Relaxed structures from a DFT study of the step GaMe3 → GaMe2* + Me* on bare Mo(110)

They can include metastable forms, forms that only their symmetry keeps from distorting, and reference structures, such as a clean host or a free molecule. Many lattices were held, and may come from another functional. Learned potentials proposed many of the starting structures, and made any amorphous part.

A slab (3 C, 1 Ga, 9 H and 64 Mo atoms), relaxed in r2SCAN+rVV10 with the first 32 atoms held:
77
Lattice="10.8912 0 0 -3.6304 10.2683 0 0 0 21" pbc="T T F"
Mo 0.908 1.284 4.75
Mo 3.63 1.284 4.75
Mo 6.353 1.284 4.75
Mo 9.076 1.284 4.75
Mo 0 3.851 4.75
Mo 2.723 3.851 4.75
Mo 5.446 3.851 4.75
Mo 8.168 3.851 4.75
Mo -0.908 6.418 4.75
Mo 1.815 6.418 4.75
Mo 4.538 6.418 4.75
Mo 7.261 6.418 4.75
Mo -1.815 8.985 4.75
Mo 0.908 8.985 4.75
Mo 3.63 8.985 4.75
Mo 6.353 8.985 4.75
Mo 0 0 6.973
Mo 2.723 0 6.973
Mo 5.446 0 6.973
Mo 8.168 0 6.973
Mo -0.908 2.567 6.973
Mo 1.815 2.567 6.973
Mo 4.538 2.567 6.973
Mo 7.261 2.567 6.973
Mo -1.815 5.134 6.973
Mo 0.908 5.134 6.973
Mo 3.63 5.134 6.973
Mo 6.353 5.134 6.973
Mo -2.723 7.701 6.973
Mo 0 7.701 6.973
Mo 2.723 7.701 6.973
Mo 5.446 7.701 6.973
Mo 0.915 1.28 9.221
Mo 3.632 1.281 9.198
Mo 6.36 1.283 9.201
Mo 9.061 1.276 9.18
Mo 0.008 3.843 9.206
Mo 8.173 3.845 9.208
Mo 2.712 3.853 9.215
Mo 5.452 3.858 9.179
Mo -0.898 6.41 9.207
Mo 1.818 6.434 9.18
Mo 4.535 6.419 9.204
Mo 7.262 6.427 9.2
Mo -1.816 8.984 9.192
Mo 0.894 8.992 9.211
Mo 3.627 8.985 9.201
Mo 6.345 8.988 9.202
Mo 5.462 0.001 11.331
Mo 8.161 0.017 11.327
Mo 4.556 2.614 11.327
Mo 7.292 2.569 11.323
Mo 3.632 5.133 11.317
Mo 6.346 5.129 11.323
Mo 9.001 5.177 11.317
Mo 0.014 7.645 11.303
Mo 2.708 7.7 11.325
Mo 5.428 7.704 11.324
Mo 8.155 7.691 11.305
Mo 7.24 10.258 11.3
Mo 1.85 2.549 11.384
Mo -0.887 2.59 11.362
Mo 0.892 5.106 11.366
Mo -0.947 10.251 11.467
C 0.568 3.451 13.089
Ga 3.797 1.258 13.448
H -1.603 9.258 13.449
H -0.414 3.057 13.462
H 0.603 4.506 13.47
H 1.332 2.917 13.687
C -1.068 10.009 14.063
H 1.8 0.238 14.669
H -0.393 9.433 14.701
H 5.003 3.1 14.798
C 4.426 2.212 15.056
H 5.057 1.53 15.633
H 3.566 2.502 15.667

A slab (3 C, 1 Ga, 9 H and 64 Mo atoms), relaxed in rev-vdW-DF2 with the first 32 atoms held:
77
Lattice="10.8912 0 0 -3.6304 10.2683 0 0 0 21" pbc="T T F"
Mo 0.908 1.284 4.75
Mo 3.63 1.284 4.75
Mo 6.353 1.284 4.75
Mo 9.076 1.284 4.75
Mo 0 3.851 4.75
Mo 2.723 3.851 4.75
Mo 5.446 3.851 4.75
Mo 8.168 3.851 4.75
Mo -0.908 6.418 4.75
Mo 1.815 6.418 4.75
Mo 4.538 6.418 4.75
Mo 7.261 6.418 4.75
Mo -1.815 8.985 4.75
Mo 0.908 8.985 4.75
Mo 3.63 8.985 4.75
Mo 6.353 8.985 4.75
Mo 0 0 6.973
Mo 2.723 0 6.973
Mo 5.446 0 6.973
Mo 8.168 0 6.973
Mo -0.908 2.567 6.973
Mo 1.815 2.567 6.973
Mo 4.538 2.567 6.973
Mo 7.261 2.567 6.973
Mo -1.815 5.134 6.973
Mo 0.908 5.134 6.973
Mo 3.63 5.134 6.973
Mo 6.353 5.134 6.973
Mo -2.723 7.701 6.973
Mo 0 7.701 6.973
Mo 2.723 7.701 6.973
Mo 5.446 7.701 6.973
Mo 0.915 1.28 9.217
Mo 3.631 1.279 9.193
Mo 6.361 1.283 9.195
Mo 9.061 1.277 9.176
Mo 0.008 3.842 9.201
Mo 8.171 3.844 9.203
Mo 2.71 3.855 9.211
Mo 5.452 3.859 9.172
Mo -0.898 6.41 9.201
Mo 1.817 6.433 9.176
Mo 4.534 6.418 9.2
Mo 7.262 6.428 9.195
Mo -1.816 8.984 9.189
Mo 0.894 8.992 9.206
Mo 3.627 8.985 9.198
Mo 6.344 8.988 9.198
Mo 5.461 0 11.324
Mo 8.161 0.018 11.324
Mo 4.557 2.615 11.314
Mo 7.29 2.569 11.318
Mo 3.63 5.135 11.311
Mo 6.346 5.13 11.319
Mo 9.002 5.178 11.308
Mo 0.01 7.646 11.295
Mo 2.71 7.698 11.321
Mo 5.429 7.704 11.318
Mo 8.154 7.692 11.303
Mo 7.237 10.256 11.293
Mo 1.858 2.541 11.378
Mo -0.89 2.595 11.355
Mo 0.887 5.105 11.361
Mo -0.944 10.253 11.465
C 0.575 3.445 13.074
H -1.613 9.234 13.426
Ga 3.825 1.252 13.454
H -0.414 3.045 13.454
H 0.613 4.508 13.463
H 1.349 2.904 13.67
C -1.069 9.99 14.042
H 1.796 0.225 14.654
H -0.389 9.405 14.682
H 5.022 3.082 14.84
C 4.433 2.191 15.092
H 5.055 1.496 15.678
H 3.557 2.484 15.693

A slab (3 C, 1 Ga, 9 H and 64 Mo atoms), relaxed in PBEsol with the first 32 atoms held:
77
Lattice="10.8912 0 0 -3.6304 10.2683 0 0 0 21" pbc="T T F"
Mo 0.908 1.284 4.75
Mo 3.63 1.284 4.75
Mo 6.353 1.284 4.75
Mo 9.076 1.284 4.75
Mo 0 3.851 4.75
Mo 2.723 3.851 4.75
Mo 5.446 3.851 4.75
Mo 8.168 3.851 4.75
Mo -0.908 6.418 4.75
Mo 1.815 6.418 4.75
Mo 4.538 6.418 4.75
Mo 7.261 6.418 4.75
Mo -1.815 8.985 4.75
Mo 0.908 8.985 4.75
Mo 3.63 8.985 4.75
Mo 6.353 8.985 4.75
Mo 0 0 6.973
Mo 2.723 0 6.973
Mo 5.446 0 6.973
Mo 8.168 0 6.973
Mo -0.908 2.567 6.973
Mo 1.815 2.567 6.973
Mo 4.538 2.567 6.973
Mo 7.261 2.567 6.973
Mo -1.815 5.134 6.973
Mo 0.908 5.134 6.973
Mo 3.63 5.134 6.973
Mo 6.353 5.134 6.973
Mo -2.723 7.701 6.973
Mo 0 7.701 6.973
Mo 2.723 7.701 6.973
Mo 5.446 7.701 6.973
Mo 5.454 3.861 9.146
Mo 1.818 6.437 9.149
Mo 0.913 1.281 9.193
Mo 3.629 1.283 9.165
Mo 6.357 1.282 9.175
Mo 9.058 1.275 9.151
Mo 0.011 3.84 9.174
Mo 8.172 3.845 9.18
Mo 2.711 3.857 9.186
Mo -0.898 6.41 9.18
Mo 4.534 6.417 9.174
Mo 7.262 6.428 9.171
Mo -1.818 8.983 9.163
Mo 0.894 8.994 9.184
Mo 3.627 8.985 9.173
Mo 6.345 8.988 9.171
Mo 0.012 7.638 11.242
Mo 8.149 7.689 11.249
Mo 7.245 10.255 11.25
Mo 5.468 0.015 11.267
Mo 8.17 0.023 11.264
Mo 1.868 2.524 11.344
Mo -0.891 2.597 11.299
Mo 4.571 2.609 11.262
Mo 7.29 2.577 11.272
Mo 0.883 5.102 11.303
Mo 3.628 5.134 11.256
Mo 6.348 5.129 11.263
Mo 8.999 5.178 11.259
Mo 2.713 7.695 11.26
Mo 5.426 7.707 11.262
Mo -0.963 10.259 11.412
C 0.542 3.465 12.947
H -1.235 8.988 13.187
Ga 3.727 1.325 13.381
H -0.421 3.043 13.376
H 0.616 4.507 13.391
H 1.366 2.88 13.462
C -0.817 9.806 13.854
H 0.003 9.317 14.406
H -1.643 10.064 14.537
H 4.694 3.167 14.89
C 4.217 2.194 15.075
H 4.919 1.54 15.618
H 3.314 2.338 15.692
